Calculated properties

compound	symmetry	theory	remark	ω_max(Γ) [cm^-1]
HfSiC2	P63mc	SevenNet-l3i5 (machine-learned potential)	without LO-TO splitting	852
MoTiN2	P4/mmm	DFT-PBE	without LO-TO splitting	495